Ge1 Pt3 Si3 Ti1 in Pm, uniaxial [010] strain of +2% by DFT-PBE -> DOS near E_F (about ±0.2 eV) 0.543 states/eV per atom
Cu2 Ni1 Sn1 in Cmcm, (001)-plane biaxial strain: +1% by DFT-PBE -> DOS near E_F (about ±0.2 eV) 0.477 states/eV per atom, total energy per atom referenced to zero strain 1.401 meV atom⁻¹, mean in-plane stress σ_∥ (positive = tensile) 1.736 GPa
Pd1 Si2 Ti1 in Pmc2_1 by DFT (r2SCAN) -> DOS near E_F (about ±0.2 eV) 0.376 states/eV per atom
Co1 O4 Sb1 in I-4m2, (100)-plane biaxial strain: +1.6% by DFT (LDA) -> DOS near E_F (about ±0.2 eV) 0.430 states/eV per atom, spin polarization near the Fermi level -55.66 %
C1 Ce1 Mo2 Si2 in P4/mmm, (110)-plane biaxial strain: +1.5% by PW91 (remark: doubtful) -> DOS near E_F (about ±0.2 eV) 0.807 states/eV per atom
C1 Si3 in P3m1 by DFT (r2SCAN) -> DOS near E_F (about ±0.2 eV) 0.147 states/eV per atom
As2 W1 in I4/mmm by DFT (LDA) -> DOS near E_F (about ±0.2 eV) 0.805 states/eV per atom, Fermi velocity averaged over the Fermi surface 4.752 10⁵ m/s
InTe in Fm-3m by PBEsol+SOC -> DOS near E_F (about ±0.2 eV) 0.506 states/eV per atom